DFT results

Formula	Space group	System	Theory	Remark	Result
platinum dialuminide	Fm-3m, No. 225	dissolved W, rich limits from the elemental reference phases or the onset of spontaneous vacancy formation, neglecting secondary compound phases	PBEsol on r²SCAN geometries	the same calculation in r2SCAN missed its lab check	equilibrium activation energy for diffusion by the Al vacancy mechanism, relative to its most stable site (Pt-rich limit) 2.80 eV; Q (V_Al mechanism, equilibrium, Al-rich, from the most stable site) 4.40 eV
nickel monoaluminide	Pm-3m, No. 221	dissolved Ir, rich limits from the elemental reference phases or the onset of spontaneous vacancy formation, neglecting secondary compound phases	RPBE on r²SCAN geometries	the same calculation in r2SCAN missed its lab check; this route is in doubt	equilibrium activation energy for diffusion by the Al vacancy mechanism, relative to its most stable site (Ni-rich limit) 2.94 eV; Q (V_Al mechanism, equilibrium, Al-rich, from the most stable site) 6.06 eV
rhodium aluminide	Pm-3m, No. 221	dissolved Ca, rich limits from the elemental reference phases or the onset of spontaneous vacancy formation, neglecting secondary compound phases	RPBE on r²SCAN geometries	the same calculation in r2SCAN missed its lab check; this route is in doubt	equilibrium activation energy for diffusion by the Al vacancy mechanism, relative to its most stable site (Rh-rich limit) 1.83 eV; Q (V_Al mechanism, equilibrium, Al-rich, from the most stable site) 3.42 eV